formula, space group, case, theory, result
Sr2OTe, P4/nmm, "I substituting for Te, 1 in 8", DFT-r2SCAN, lattice constant a 4.786 Å; lattice constant c 9.493 Å; mean distance from the doped site to its 14 nearest neighbours 3.754 Å; change in volume per atom -0.231 %
Ca5Ag2Cd, Fmmm, "In incorporated on the Ag sublattice, 1 in 8", DFT-r2SCAN, lattice constant a 11.46 Å; lattice constant b 11.47 Å; lattice constant c 14.97 Å; mean distance from the doped site to its 9 nearest neighbours 3.205 Å; change in volume per atom 1.128 %
Sc3Ga3Al2N8, Cmm2, -, DFT-r2SCAN, lattice constant a 6.506 Å; lattice constant b 6.520 Å; lattice constant c 9.212 Å
A15 V3Ge, Pm-3n, "Pd incorporated on the Ge sublattice, 1 in 8", DFT-r2SCAN, lattice constant a 4.740 Å; mean distance from the doped site to its 12 nearest neighbours 2.685 Å; change in volume per atom 0.286 %
stannite Cu2MnSnSe4, -, "Sb incorporated on the Sn sublattice, 1 in 4", DFT-r2SCAN, lattice constant a 5.773 Å; lattice constant c 11.43 Å; mean distance from the doped site to its 4 nearest neighbours 2.686 Å; change in volume per atom 0.469 %
Hf4SSe7, P3m1, -, r2SCAN+D3(BJ), lattice constant a 3.730 Å; lattice constant c 24.62 Å
Hf6Zr2Mn, P-62m, -, DFT-r2SCAN, lattice constant a 8.262 Å; lattice constant c 3.241 Å
Co4PtNi2, Cm, -, DFT-r2SCAN, lattice constant a 4.432 Å; lattice constant b 2.556 Å; lattice constant c 14.43 Å; density 11.20 g/cm³; mean distance to the nearest neighbour 2.472 Å; mean distance from Pt to its 12 nearest neighbours 2.617 Å